Relaxed structures from a DFT study of an ordered monolayer of the alcohol C8H18O (R-OH → RO* + H*, R = octyl, H* on a surface anion) on bare monoclinic ZrO2(-111)

They can include metastable forms, forms that only their symmetry keeps from distorting, and reference structures, such as a clean host or a free molecule. Many lattices were held, and may come from another functional. Learned potentials proposed many of the starting structures, and made any amorphous part.

A slab (16 C, 36 H, 26 O and 12 Zr atoms), relaxed in rev-vdW-DF2 with the first 12 atoms held:
90
Lattice="6.3199 3.705 0 -5.6504 3.705 0 0 0 42" pbc="T T F"
O -3.968 3.232 1
O 5.032 4.147 1.446
O -1.214 4.237 1.537
Zr -2.443 2.347 1.899
O 2.582 4.364 1.927
O 1.8 2.027 2.142
Zr 3.832 2.599 2.155
Zr 0.589 0.353 2.428
Zr 0.657 3.833 2.431
O 0.226 5.848 2.948
O -0.562 2.257 3.149
O -3.377 3.098 3.498
O 3.767 2.968 4.141
O 1.047 3.91 4.522
O 0.247 0.315 4.75
Zr -0.099 5.775 5.06
O -1.396 4.167 5.232
Zr -0.27 2.31 5.336
Zr -3.364 3.568 5.516
O -2.218 1.725 5.616
Zr 2.792 3.865 5.777
O 1.808 1.874 6.093
O 1.652 5.696 6.309
O 4.535 2.928 6.646
O -0.205 2.8 7.386
O -3.004 3.642 7.71
O 2.461 3.758 7.897
Zr 1.53 1.775 8.255
O 0.224 0.2 8.492
Zr 4.543 3.307 8.61
Zr 2.071 5.763 8.569
O 0.107 5.191 8.876
Zr -1.246 3.59 8.985
O -2.208 1.584 9.155
O -2.338 5.46 9.378
O 0.528 2.685 9.936
O 2.105 6.324 10.609
H 0.289 2.159 10.722
H 0.1 6.146 11.014
H -2.835 2.966 11.127
H 0.075 0.382 11.212
O -1.83 3.233 11.222
C 0.982 6.717 11.37
H -0.603 4.634 12.019
H -2.325 5.084 12.064
C -1.612 4.25 12.221
H 1.401 4.304 12.63
H 2.915 5.174 12.756
C 1.178 6.457 12.863
C 1.891 5.139 13.167
H -4.579 3.587 13.316
H 0.182 6.474 13.347
H -1.184 1.643 13.479
H 0.227 2.695 13.634
C -1.677 3.748 13.661
H -2.72 3.528 13.944
C -0.804 2.538 14.006
H -1.373 4.606 14.29
H 2.315 2.719 14.524
H 3.779 3.703 14.604
C 1.949 4.85 14.664
C 2.757 3.605 15.021
H 0.921 4.75 15.064
H 2.383 5.724 15.186
H 1.048 1.107 15.534
C -0.772 2.282 15.52
H 5.891 3.85 15.482
C 0.021 1.044 15.943
H -1.81 2.191 15.894
H -0.353 3.173 16.027
H -2.494 4.93 16.437
C 2.843 3.361 16.527
H -1.006 5.876 16.462
H 1.821 3.291 16.946
C -2.019 5.812 16.903
H 3.302 4.244 17.013
H -3.769 3.328 17.434
H 1.049 6.11 17.414
C 0.096 0.844 17.46
H -0.929 0.799 17.876
H 0.568 1.73 17.926
C -4.786 3.288 17.868
C -1.91 5.601 18.411
H -1.343 4.689 18.657
H 2.743 1.805 18.868
H 4.245 2.747 18.894
C -4.685 3.09 19.381
H 2.192 5.877 19.628
H 0.638 6.712 19.841
H -4.168 3.934 19.863

A slab (16 C, 36 H, 26 O and 12 Zr atoms), relaxed in rev-vdW-DF2 with the first 12 atoms held:
90
Lattice="6.3199 3.705 0 -5.6504 3.705 0 0 0 42" pbc="T T F"
O -3.968 3.232 1
O 5.032 4.147 1.446
O -1.214 4.237 1.537
Zr -2.443 2.347 1.899
O 2.582 4.364 1.927
O 1.8 2.027 2.142
Zr 3.832 2.599 2.155
Zr 0.589 0.353 2.428
Zr 0.657 3.833 2.431
O 0.226 5.848 2.948
O -0.562 2.257 3.149
O -3.377 3.098 3.498
O 3.767 2.978 4.151
O 1.052 3.908 4.523
O 0.247 0.309 4.747
Zr -0.118 5.776 5.094
O -1.408 4.169 5.214
Zr -0.263 2.306 5.286
Zr -3.373 3.559 5.506
O -2.212 1.727 5.614
Zr 2.815 3.856 5.809
O 1.803 1.877 6.098
O 1.656 5.68 6.316
O 4.527 2.919 6.702
O -0.19 2.842 7.316
O -3.049 3.647 7.673
O 2.459 3.763 7.97
Zr 1.512 1.783 8.242
O 0.205 0.223 8.505
Zr 2.045 5.779 8.581
Zr 4.519 3.325 8.762
Zr -1.245 3.601 8.829
O 0.104 5.166 8.831
O -2.231 1.684 9.177
O -2.376 5.406 9.364
O 0.32 2.591 9.965
H -0.071 1.817 10.424
O 1.928 6.246 10.657
O 5.202 3.254 10.945
H 0.567 6.64 10.864
H -3.808 4.488 11.113
H -2.525 3.248 11.176
C -3.599 3.441 11.408
H -0.94 4.184 11.911
H 3.537 2.588 11.97
H 0.623 4.955 12.093
C -1.023 6.354 12.13
C -0.416 4.983 12.461
C -3.773 3.296 12.915
H 4.805 3.342 12.972
H 2.625 4.843 13.014
H -2.127 1.932 13.08
H -4.846 3.372 13.175
H -3.284 4.165 13.394
C 3.152 5.71 13.452
H -0.243 2.51 13.825
H 1.3 3.36 13.887
C -0.419 4.673 13.962
C 0.279 3.354 14.315
H -1.453 4.659 14.356
H 0.087 5.5 14.496
H 3.379 3.466 15.04
C 3.156 5.613 14.976
H 4.901 4.354 15.074
H -2.675 2.806 15.398
H 2.117 5.632 15.357
C 3.868 4.359 15.475
H 0.614 0.949 15.748
H 2.13 1.848 15.783
C 0.363 3.104 15.824
C 1.109 1.824 16.211
H -0.658 3.072 16.248
H 0.857 3.969 16.306
C 3.929 4.209 16.993
H -1.46 5.771 16.966
H 0.047 6.679 16.986
H -1.906 1.394 17.436
C 4.681 2.947 17.42
H 2.903 4.19 17.408
C 1.199 1.618 17.725
H -4.181 3.154 17.725
H -2.66 4.07 17.754
H 0.179 1.591 18.147
C -3.697 4.057 18.131
H 1.686 2.5 18.18
C -0.878 6.469 18.933
H -3.651 3.947 19.226
H -0.327 5.552 19.197
H 3.77 2.695 19.387
H 5.291 3.614 19.405

A slab (16 C, 36 H, 26 O and 12 Zr atoms), relaxed in rev-vdW-DF2 with the first 12 atoms held:
90
Lattice="6.3199 3.705 0 -5.6504 3.705 0 0 0 42" pbc="T T F"
O -3.968 3.232 1
O 5.032 4.147 1.446
O -1.214 4.237 1.537
Zr -2.443 2.347 1.899
O 2.582 4.364 1.927
O 1.8 2.027 2.142
Zr 3.832 2.599 2.155
Zr 0.589 0.353 2.428
Zr 0.657 3.833 2.431
O 0.226 5.848 2.948
O -0.562 2.257 3.149
O -3.377 3.098 3.498
O 3.764 2.936 4.15
O 1.043 3.915 4.533
O 0.243 0.307 4.752
Zr -0.12 5.784 5.078
Zr -0.276 2.308 5.341
O -1.397 4.171 5.263
Zr -3.359 3.573 5.503
O -2.241 1.723 5.571
Zr 2.823 3.831 5.784
O 1.791 1.87 6.082
O 1.643 5.68 6.317
O 4.583 2.974 6.703
O -0.288 2.677 7.409
O -3.083 3.605 7.675
O 2.437 3.739 7.873
Zr 1.447 1.737 8.243
Zr 1.982 5.725 8.407
O 0.227 0.137 8.745
Zr 4.482 3.321 8.775
O 0.068 5.178 8.88
Zr -1.313 3.598 9.056
O -2.461 1.64 9.325
O -2.418 5.437 9.254
O 0.497 2.666 9.882
H 0.449 2.593 10.851
O 4.722 2.944 11.085
O -1.464 3.815 11.163
H -1.092 5.662 11.21
H -3.429 4.5 11.295
H -3.218 2.742 11.472
C -2.756 3.722 11.728
H 2.295 4.389 11.881
H 4.689 4.712 12.109
H 2.416 2.672 12.284
C 4.322 3.684 12.262
C 2.815 3.669 12.54
H 4.862 3.252 13.124
H 0.912 1.025 13.239
C -2.759 3.875 13.244
H 1.607 6.688 13.447
H -2.223 4.8 13.526
H -2.195 3.042 13.704
C -4.196 3.912 13.756
H 0.53 4.808 13.844
C 2.528 3.968 14.016
H 0.555 3.063 14.072
H 2.996 4.929 14.301
C 1.045 4 14.399
H 3.036 3.2 14.634
H -0.657 1.281 15.149
C -4.342 4.098 15.262
H 0.002 6.94 15.355
H 1.828 1.317 15.575
C -0.157 0.453 15.69
H -3.831 3.271 15.792
C 0.845 4.187 15.907
H -1.131 5.083 15.854
H -1.143 3.329 16.037
H 1.362 5.11 16.232
H 1.354 3.361 16.442
C -0.615 4.245 16.363
H -2.329 1.541 17.039
H 3.953 3.489 17.14
C -0.38 0.624 17.19
H 0.124 1.544 17.541
C 4.455 4.383 17.553
H 0.776 7.201 17.733
C -0.759 4.407 17.879
H -2.73 5.351 17.899
H -2.775 3.586 18.081
H -0.212 5.312 18.199
H -0.254 3.561 18.382
C -2.21 4.491 18.354
C 4.192 4.471 19.055
H 3.113 4.524 19.274
H -2.271 4.607 19.447
H -1.653 1.66 19.491
H 4.598 3.591 19.579

A slab (8 C, 18 H, 25 O and 12 Zr atoms), relaxed in rev-vdW-DF2 with the first 12 atoms held:
63
Lattice="6.3199 3.705 0 -5.6504 3.705 0 0 0 42" pbc="T T F"
O -3.968 3.232 1
O 5.032 4.147 1.446
O -1.214 4.237 1.537
Zr -2.443 2.347 1.899
O 2.582 4.364 1.927
O 1.8 2.027 2.142
Zr 3.832 2.599 2.155
Zr 0.589 0.353 2.428
Zr 0.657 3.833 2.431
O 0.226 5.848 2.948
O -0.562 2.257 3.149
O -3.377 3.098 3.498
O 3.768 2.984 4.147
O 1.051 3.909 4.519
O 0.246 0.314 4.747
Zr -0.107 5.771 5.068
O -1.404 4.166 5.203
Zr -0.268 2.307 5.302
Zr -3.372 3.564 5.513
O -2.208 1.724 5.629
Zr 2.791 3.871 5.8
O 1.805 1.882 6.1
O 1.653 5.689 6.306
O 4.515 2.9 6.67
O -0.174 2.875 7.339
O -2.996 3.658 7.676
O 2.477 3.776 7.957
Zr 1.55 1.785 8.255
O 0.224 0.23 8.395
Zr 4.563 3.318 8.64
Zr 2.082 5.818 8.629
Zr -1.229 3.584 8.874
O 0.12 5.207 8.911
O -2.125 1.63 9.114
O -2.342 5.43 9.395
O 0.42 2.616 9.958
O -4.092 2.705 10.548
H 0.946 3.166 10.57
H 5.514 4.231 10.83
H -0.244 6.147 11.099
C 5.745 3.403 11.532
C -4.703 3.321 11.664
H -4.278 4.336 11.797
H 3.269 4.562 11.807
H 3.215 2.796 11.852
H 0.867 4.425 12.354
C 3.449 3.69 12.466
H 0.919 2.665 12.574
H 1.878 6.449 12.577
H -1.625 2.852 12.839
C 4.942 3.638 12.814
H -1.599 4.623 12.847
C 1.024 3.628 13.109
H -1.061 0.868 13.31
C -1.477 3.733 13.486
H -0.51 6.528 13.534
C 2.46 3.734 13.633
C -0.095 3.715 14.146
H -2.291 3.743 14.228
H 2.586 4.67 14.21
H 2.662 2.903 14.336
H -0.018 2.86 14.842
H 0.038 4.624 14.762

A slab (8 C, 18 H, 25 O and 12 Zr atoms), relaxed in rev-vdW-DF2 with the first 12 atoms held:
63
Lattice="6.3199 3.705 0 -5.6504 3.705 0 0 0 42" pbc="T T F"
O -3.968 3.232 1
O 5.032 4.147 1.446
O -1.214 4.237 1.537
Zr -2.443 2.347 1.899
O 2.582 4.364 1.927
O 1.8 2.027 2.142
Zr 3.832 2.599 2.155
Zr 0.589 0.353 2.428
Zr 0.657 3.833 2.431
O 0.226 5.848 2.948
O -0.562 2.257 3.149
O -3.377 3.098 3.498
O 3.775 2.997 4.136
O 1.053 3.922 4.522
O 0.247 0.329 4.744
Zr -0.101 5.782 5.053
O -1.401 4.168 5.152
Zr -0.273 2.322 5.346
Zr -3.363 3.614 5.505
O -2.198 1.733 5.69
Zr 2.788 3.861 5.778
O 1.784 1.913 6.116
O 1.665 5.71 6.303
O 4.48 2.842 6.637
O -0.159 3.011 7.396
O -2.931 3.704 7.622
O 2.486 3.823 7.919
O 0.183 0.284 8.085
Zr 1.565 1.786 8.333
Zr 2.08 5.856 8.473
Zr 4.593 3.406 8.568
Zr -1.264 3.644 8.931
O 0.234 5.361 9.131
O -2.182 1.655 9.221
O -2.224 5.55 9.296
O 0.411 2.63 9.97
O -3.78 3.627 10.02
H 0.229 2.025 10.713
H -1.395 4.163 11.31
C -4.171 3.54 11.374
H -5.246 3.835 11.489
H 2.201 6.188 11.714
H 2.296 1.752 11.975
H 0.876 4.213 12.241
C -1.839 3.949 12.301
C -3.297 4.399 12.291
H -1.785 2.852 12.45
H 3.223 4.396 13.078
H -0.939 5.742 13.105
C 0.491 4.124 13.276
H -3.71 4.34 13.317
C -0.941 4.656 13.316
H 0.48 3.04 13.504
H 1.444 5.915 14.034
C 2.882 4.295 14.127
C 1.451 4.826 14.236
H 2.878 3.211 14.338
H -1.36 4.538 14.335
H -2.421 2.374 14.867
H 4.891 4.603 14.937
C 3.868 4.994 15.061
H 1.093 4.707 15.277
H 3.582 4.855 16.116

A slab (8 C, 18 H, 25 O and 12 Zr atoms), relaxed in rev-vdW-DF2 with the first 12 atoms held:
63
Lattice="6.3199 3.705 0 -5.6504 3.705 0 0 0 42" pbc="T T F"
O -3.968 3.232 1
O 5.032 4.147 1.446
O -1.214 4.237 1.537
Zr -2.443 2.347 1.899
O 2.582 4.364 1.927
O 1.8 2.027 2.142
Zr 3.832 2.599 2.155
Zr 0.589 0.353 2.428
Zr 0.657 3.833 2.431
O 0.226 5.848 2.948
O -0.562 2.257 3.149
O -3.377 3.098 3.498
O 3.759 2.958 4.148
O 1.043 3.896 4.52
O 0.25 0.311 4.743
Zr -0.108 5.769 5.07
Zr -0.265 2.293 5.302
O -1.394 4.168 5.275
Zr -3.373 3.55 5.522
O -2.223 1.724 5.586
Zr 2.789 3.869 5.794
O 1.813 1.864 6.12
O 1.647 5.68 6.298
O 4.556 2.992 6.656
O -0.222 2.718 7.359
O -3.04 3.61 7.713
O 2.468 3.744 7.936
Zr 1.529 1.748 8.282
Zr 4.54 3.29 8.639
O 0.248 0.179 8.652
O 0.037 5.172 8.688
Zr 2.046 5.727 8.669
Zr -1.241 3.548 8.869
O -2.161 1.615 9.204
O -2.354 5.417 9.413
O 0.474 2.736 9.948
H 1.029 3.389 10.429
O 1.843 5.595 10.666
H -0.128 0.472 10.917
H -0.152 5.46 11.26
C 0.825 5.865 11.618
H -1.542 2.227 11.859
C 0.691 7.363 11.878
H -4.66 4.033 12.255
H 4.257 3.622 12.498
H 1.061 5.326 12.559
C 5.216 4.067 12.829
H -2.505 4.305 12.831
C -1.242 1.888 12.869
H -0.247 2.334 13.061
H 2.033 2.715 13.695
H 3.074 5.731 13.676
H 5.404 3.673 13.847
C -2.239 2.435 13.886
C -2.294 3.965 13.866
H -1.293 4.37 14.115
H -4.325 4.136 14.58
C 2.246 2.387 14.727
C -3.334 4.567 14.812
H -1.97 2.089 14.903
H 3.202 2.847 15.025
H 1.458 2.797 15.378
H -3.105 4.261 15.849

A slab (8 C, 18 H, 25 O and 12 Zr atoms), relaxed in rev-vdW-DF2 with the first 12 atoms held:
63
Lattice="6.3199 3.705 0 -5.6504 3.705 0 0 0 42" pbc="T T F"
O -3.968 3.232 1
O 5.032 4.147 1.446
O -1.214 4.237 1.537
Zr -2.443 2.347 1.899
O 2.582 4.364 1.927
O 1.8 2.027 2.142
Zr 3.832 2.599 2.155
Zr 0.589 0.353 2.428
Zr 0.657 3.833 2.431
O 0.226 5.848 2.948
O -0.562 2.257 3.149
O -3.377 3.098 3.498
O 3.778 3.007 4.14
O 1.054 3.924 4.519
O 0.246 0.325 4.74
O -1.403 4.169 5.144
Zr -0.105 5.782 5.059
Zr -0.27 2.313 5.325
Zr -3.365 3.61 5.504
O -2.194 1.732 5.693
Zr 2.782 3.866 5.786
O 1.791 1.912 6.111
O 1.665 5.711 6.306
O 4.463 2.836 6.65
O -0.132 3.023 7.353
O -2.927 3.71 7.62
O 2.492 3.835 7.943
O 0.162 0.304 8.053
Zr 1.563 1.785 8.328
Zr 2.088 5.891 8.503
Zr 4.577 3.41 8.577
Zr -1.209 3.671 8.87
O 0.194 5.344 9.03
O -2.203 1.708 9.237
O -2.248 5.529 9.33
O 0.39 2.649 9.962
O -4.078 3.648 10.078
H 0.193 1.921 10.583
H -2.636 2.98 11.439
C -3.509 3.674 11.381
H 1.072 5.214 11.375
H -3.136 4.697 11.587
H 0.208 0.179 12.292
C -4.536 3.263 12.434
H -0.317 3.311 12.394
C 1.407 5.488 12.392
H 2.308 4.878 12.6
H -0.618 5.68 13.134
H -1.744 1.471 13.338
H -4.141 3.52 13.436
C -0.004 3.623 13.408
C 0.305 5.119 13.387
H 0.928 3.062 13.622
H -1.996 3.815 14.228
C -1.421 1.731 14.365
C -1.08 3.221 14.416
H 0.593 5.45 14.405
H -0.503 1.145 14.551
H 2.884 5.58 15.192
H 3.585 3.947 15.283
H -0.749 3.489 15.437
C 3.819 5.021 15.362
H -2.181 1.515 16.397
